Computed values

We ran r²SCAN on tetragonal Nb2RuPdSn2(001) surface (I-42d, no. 122) (outermost layer RuPd, subsurface Nb2Sn2 and, on the other side, outermost layer Nb2Sn2, subsurface RuPd) and found that its surface energy γ̄ (mean of top and bottom surfaces) is 2.06 J/m² and its mean direction-averaged surface stress (tensile positive) is 1.7 N/m.
When orthorhombic AuV2S4(031) surface (Imm2, no. 44) (outermost layer V, subsurface S and S, from the bulk band edges) is calculated with r²SCAN, the E_vac − E_CBM is 5.3 eV.
We ran HSE on a Hf–S defect pair (Hf_Al–S_N) in wurtzite AlN (P6_3mc, no. 186) and found that its net spin moment at charge +2 is 0 μB, its net spin moment at charge +1 is 1 μB and its net spin moment at charge 0 is 2 μB.
We ran r²SCAN on the (001) surface of SrCa2YS4 (P2/m) (ending in half a plane of SrCa over 2 S) and found that its workfunction is 3.0 eV.